Calculated properties

* OH-terminated SiO2(101) (α-cristobalite, single silanols, 4.9 OH nm⁻²), etch step (*O)SiCl3 + HF(g) → *OH + SiCl3F(g) (HF breaking the last Si-O back bond; once the site has reacted with 2 HCl), 1.63 nm² slab model: r²SCAN+rVV10 (remark: not checked against measurements) adsorption energy before reaction (negative if bound) -0.70 eV, reaction energy (from the separated reactants to the separated products) -0.05 eV, reaction energy (from the separated reactants to the adsorbed products, before desorption) -0.36 eV, desorption energy of the gaseous product 0.31 eV